First-principles data

With r2SCAN+rVV10, we obtain for a single Ru atom adsorbed at the B step edge (triangular microfacet) of Cu(111) (remark: the adatom is metastable, as it's lower once it enters or rearranges the surface) an E(step foot) − E(terrace) of -0.998 eV. Calculations on a single Ru adatom at an A step (with a square microfacet), with Sn in every third site of its edge, of Ru(0001) with r2SCAN+rVV10 (remark: the adatom is metastable, as it's lower once it enters or rearranges the surface; functionals disagree on its spin; the slab's magnetism may be an artefact; the added element's arrangement is assumed) yield an E(step foot) − E(terrace) of -1.229 eV. Calculations on a single Rh adatom at an A-type step on Rh(111) with 50% Ru in the edge row, at every other site with RPBE (remark: the slab's magnetism may be an artefact; the added element's arrangement is assumed) yield an E(step foot) − E(terrace) of -1.079 eV.